{"compound": "ZrHfBa2O6", "space_group": "P4/mmm", "system": "F on the O site (FO) (next to 2 Zr), on 1 of 18 sublattice sites", "method": "RPBE", "remark": "doubtful: it includes the strain energy of another functional's geometry", "substitution energy E_sub [eV]": 0.72}
{"compound": "W4GeSi7", "space_group": "Amm2", "system": "As on the Si site (AsSi) (site 3 of 5), on 1 of 14 sublattice sites", "method": "GGA-PBEsol", "remark": "doubtful: it includes the strain energy of another functional's geometry", "substitution energy E_sub [eV]": 1.31}
{"compound": "Nb3CN2", "space_group": "P-6m2", "system": "P on the C site (PC), on 1 of 4 sublattice sites", "method": "SevenNet-0 (machine-learned potential)", "substitution energy E_sub [eV]": 0.45}
{"compound": "Ti2LaLiO6", "space_group": "Pmm2", "system": "Nb on the Ti site (NbTi), on 1 of 8 sublattice sites", "method": "r²SCAN", "substitution energy E_sub [eV]": 1.63}